DFT results

Compound & Symmetry & Case & Theory & Remark & Result \\
\hline
melt-quenched amorphous AlN & - & Fe-for-Al substitution & HSE06 hybrid DFT & this method failed its lab check in oxides; a learned potential made the glass & standard deviation over sites of the transition level above valence band (+1/0) 0.37 eV \\
Ba5V3O12F & P63/m & F on O's site, site 12i at 0.09 0.35 0.58, in the growth that favours it most & r²SCAN with HSE06 band edges & further charges may be stable & formation energy with Fermi level in mid gap 0.07 eV \\
SiC & P3m1 & electrons & r²SCAN + SOC & - & Seebeck coefficient at 600 K (doping 1e+18 per cm³) -569 μV/K; Seebeck coefficient at 600 K (doping 1e+19 per cm³) -372 μV/K; Seebeck coefficient at 600 K (doping 1e+20 per cm³) -186 μV/K \\
polar orthorhombic ZrO$_2$(100) on a pyrochlore Gd$_2$Ti$_2$O$_7$(100) substrate & - & - & r²SCAN+rVV10 & - & interface dipole 2.19 eV \\
Mn$_2$SrAsN$_2$ & P$\bar{1}$, #2 & - & r2SCAN meta-GGA & - & mean Bader basin volume (Sr) 20.3 Å³; mean Bader basin volume (Mn) 12.2 Å³; mean Bader basin volume (As) 34.9 Å³; mean Bader basin volume (N) 19.3 Å³ \\
GaN–InAlN (In fraction 0.375) heterointerface, coherently strained to (0001)-oriented GaN & - & - & HSE06 + SOC & the electron barrier from the first layer into the second missed its lab check & electron barrier from the first layer into the second -0.446 eV; calculated second layer's gap 2.882 eV \\
FeLaP$_2$ & P4/nmm, #129 & - & r²SCAN + SOC & - & orbital moments (spins along [1 −1 0], Fe) 0.079 μB; orbital moments (spins along [110], Fe) 0.065 μB \\
Nb2Co3Ir3 & P-6m2 & - & r2SCAN meta-GGA & - & field gradient Vzz (Ir) 9.71 ×10²¹ V/m²; field gradient's asymmetry (Ir) 0.02 \\
lithium strontium orthosilicate & P3$_1$21, #152 & mobile holes (h⁺) & r²SCAN + SOC & The holes are so heavy that they may hop rather than move in bands, which the calculation assumes & highest power factor over relaxation time (300 K) 8.9 ×10¹⁰ W/(m K² s); highest power factor over relaxation time (600 K) 13 ×10¹⁰ W/(m K² s); highest power factor over relaxation time (900 K) 13 ×10¹⁰ W/(m K² s) \\
Ir$_2$RhMn & P4/mmm, #123 & - & r2SCAN meta-GGA & - & field gradient Vzz (Ir) -4.10 ×10²¹ V/m²; field gradient's asymmetry (Ir) 0.53; quadrupole coupling size (Ir) 80.8 MHz; highest NQR line (Ir) 42.3 MHz \\
In3CrF6 & R-3 & - & r²SCAN+U & - & rms displacement along one axis at 0 K (In) 0.054 Å; rms displacement along one axis at 0 K (Cr) 0.045 Å; rms displacement along one axis at 0 K (F) 0.073 Å \\
Ga$_4$Sr$_7$Ba$_3$ & C2/m, #12 & - & r2SCAN meta-GGA & - & electrons outside the atoms per formula unit 0.20 \\
Bi6SeO12 & R-3 & Sn on Bi's site & r²SCAN with HSE06 band edges & - & transition level below conduction band (0/-1) 0.15 eV \\
potassium orthonitrate & Pnma, #62 & mobile holes (h⁺) & HSE06 + SOC & The holes are so heavy that they may hop rather than move in bands, which the calculation assumes & highest power factor over relaxation time (900 K) 6.1 ×10¹⁰ W/(m K² s) \\
BaVO$_6$As & P2$_1$/c, #14 & mobile holes (h⁺) & r²SCAN + SOC & - & highest power factor over relaxation time (600 K) 11 ×10¹⁰ W/(m K² s); highest power factor over relaxation time (900 K) 9.9 ×10¹⁰ W/(m K² s) \\
K5GaSn2 & P21/m & - & r²SCAN shifted to the HSE06 gap & - & refractive index at 589 nm 2.30 \\